At the r²SCAN+rVV10 level, Cu$_{16}$Cd$_7$InCmSn$_7$Te$_{24}$S$_8$ [P1] shows a density of 6.00 g/cc, a formation energy with respect to competing phases of 62 meV atom⁻¹ and an energy of cohesion of 3.32 eV/atom.
According to DFT (PBEsol), Ba$_6$Sr$_4$Ac$_2$Cu$_3$O$_6$N$_6$ [Immm] has a density of 6.33 g/cc, a formation energy with respect to competing phases of 41 meV atom⁻¹ and an electronic DOS g(E$_F$) of 0.36 per eV per atom.
According to DFT (r2SCAN), Ca2IrO4 [P-62m] has a density of 6.65 g/cc, a formation energy with respect to competing phases of 44 meV atom⁻¹, an energy of cohesion of 5.48 eV/atom and an electronic DOS g(E$_F$) of 0.18 per eV per atom.
At the DFT (r2SCAN) level, Zr$_3$Pb$_2$N$_2$ [R-3m] shows a density of 8.92 g/cc, an energy of cohesion of 5.72 eV/atom and an electronic DOS g(E$_F$) of 0.609 per eV per atom.
At the DFT (r2SCAN) level, Zr$_3$AlGe$_2$Si$_3$ [Cmcm] shows a density of 5.62 g/cc, a formation energy with respect to competing phases of 5 meV atom⁻¹, an energy of cohesion of 5.37 eV/atom and an electronic DOS g(E$_F$) of 0.23 per eV per atom.
At the DFT (r2SCAN) level, Nb$_2$WRe$_5$N$_{12}$ [Cm] shows a density of 10.96 g/cc, a formation energy with respect to competing phases of 115 meV atom⁻¹, an energy of cohesion of 6.08 eV/atom and an electronic DOS g(E$_F$) of 0.19 per eV per atom.
According to DFT (r2SCAN), TiTaC [I4$_1$md] has a density of 9.69 g/cc, a formation energy with respect to competing phases of 113 meV atom⁻¹, an energy of cohesion of 7.37 eV/atom and an electronic DOS g(E$_F$) of 0.41 per eV per atom.
At the DFT (r2SCAN) level, Zn$_4$Al$_2$SbAsSe$_4$ [C2] shows a density of 4.80 g/cc, a formation energy with respect to competing phases of 41 meV atom⁻¹ and an energy of cohesion of 3.06 eV/atom.
At the DFT (r2SCAN) level, Co6Pt18BP3 [P4/mmm] shows a density of 16.34 g/cc, a formation energy with respect to competing phases of 35 meV atom⁻¹, an energy of cohesion of 5.49 eV/atom and an electronic DOS g(E$_F$) of 0.34 per eV per atom.
At the r²SCAN+U+rVV10 level, Cu(NO$_3$)$_2$ [Cmc2$_1$] shows a density of 2.68 g/cc and a formation energy with respect to competing phases of 6 meV atom⁻¹.
At the DFT (r2SCAN) level, PdCd$_2$In [P6$_3$/mmc] shows a density of 9.16 g/cc, a formation energy with respect to competing phases of 25 meV atom⁻¹, an energy of cohesion of 2.47 eV/atom and an electronic DOS g(E$_F$) of 0.25 per eV per atom.
At the DFT (r2SCAN) level, Zr$_2$Ta$_3$ [P4$_2$/mnm] (no spin) shows a density of 12.11 g/cc, an energy of cohesion of 6.96 eV/atom and an electronic DOS g(E$_F$) of 1.138 per eV per atom.
At the DFT (r2SCAN) level, SrCa2SnTe4 [Fmm2] shows a density of 4.84 g/cc and an energy of cohesion of 3.80 eV/atom.
At the r²SCAN+U level, Hg$_4$Ti$_6$Ta$_4$O$_{25}$ [C2] shows a density of 7.45 g/cc and a formation energy with respect to competing phases of 35 meV atom⁻¹.
At the DFT (r2SCAN) level, Pd5AgBe4 [P4/mmm] shows a density of 9.28 g/cc, a formation energy with respect to competing phases of -2 meV atom⁻¹, an energy of cohesion of 4.37 eV/atom and an electronic DOS g(E$_F$) of 0.24 per eV per atom.
According to DFT (r2SCAN), CaCu$_3$Al$_2$ [P6/mmm] has a density of 4.90 g/cc, a formation energy with respect to competing phases of 21 meV atom⁻¹, an energy of cohesion of 3.78 eV/atom and an electronic DOS g(E$_F$) of 0.35 per eV per atom.
According to DFT (r2SCAN), La$_2$GaIrO$_6$ [P2$_1$/c] has a density of 8.58 g/cc, a formation energy with respect to competing phases of 41 meV atom⁻¹ and an energy of cohesion of 6.06 eV/atom.
At the DFT (r2SCAN) level, YFe$_{11}$Ga [P4/nmm] shows a density of 7.28 g/cc, a formation energy with respect to competing phases of 45 meV atom⁻¹, an energy of cohesion of 4.56 eV/atom and an electronic DOS g(E$_F$) of 0.73 per eV per atom.
According to r²SCAN+rVV10, Mg4In4SnTe12 [C2] has a density of 4.95 g/cc, a formation energy with respect to competing phases of 43 meV atom⁻¹ and an energy of cohesion of 3.03 eV/atom.
According to r²SCAN+U, CaTiV$_2$O$_7$ [Pnma] has a density of 3.49 g/cc and a formation energy with respect to competing phases of 40 meV atom⁻¹.
According to DFT (r2SCAN), LaCo2As2 [I4/mmm] has a density of 7.82 g/cc, a formation energy with respect to competing phases of 59 meV atom⁻¹, an energy of cohesion of 4.58 eV/atom and an electronic DOS g(E$_F$) of 0.52 per eV per atom.
According to DFT (r2SCAN), Zr$_7$Nb$_2$N$_9$ [Fm-3m] has a density of 7.46 g/cc, a formation energy with respect to competing phases of 60 meV atom⁻¹, an energy of cohesion of 7.08 eV/atom and an electronic DOS g(E$_F$) of 0.37 per eV per atom.
According to DFT (r2SCAN), Li2RuAl [Fm-3m] has a density of 4.71 g/cc, an energy of cohesion of 3.17 eV/atom and an electronic DOS g(E$_F$) of 0.51 per eV per atom.
According to DFT (r2SCAN), PtZr$_8$As$_4$Te$_8$ [R-3m] has a density of 7.09 g/cc, a formation energy with respect to competing phases of 63 meV atom⁻¹, an energy of cohesion of 4.95 eV/atom and an electronic DOS g(E$_F$) of 0.39 per eV per atom.